Simulation summary

bare WC(0001), ending in W versus amorphous HfO2 with 6.7 OH per nm², initial uptake of tetrakis(dimethylamido)hafnium with no inhibitor, precursor pressure at the surface 10 Pa; transition-state theory on optB88-vdW//r²SCAN+rVV10 (no better than guessing on published processes) (remark: r2SCAN+rVV10 missed its lab check on sticking probabilities; first steps on ideal surfaces, not a film's selectivity; one patch of a glass that a learned potential made; this approach missed its lab check on selectivity; uptake on WC(0001) may be too high); log₁₀(r(WC(0001))/r(HfO2)), T = 150 °C: 0.0; log₁₀(r(WC(0001))/r(HfO2)), T = 250 °C: 0.0; log₁₀(r(WC(0001))/r(HfO2)), T = 350 °C: 0.0